First-principles data

| Crystal | Space group | Functional | Remark | ω_max(Γ) [cm⁻¹] |
|---|---|---|---|---|
| VW2Si6 | C2/m, no. 12 | DFT (PBEsol) | without LO-TO splitting | 434 |
| ordered GaP0.4As0.6 | Cm, no. 8 | MACE-MPA-0 (machine-learned potential) | without LO-TO splitting | 345 |
| CdAl2SnSb4 | Cm | PET-MAD-S 1.6 (machine-learned potential) | without LO-TO splitting | 313 |
| IrPd | P4/mmm, no. 123 | DFT (PBE) | without LO-TO splitting | 200 |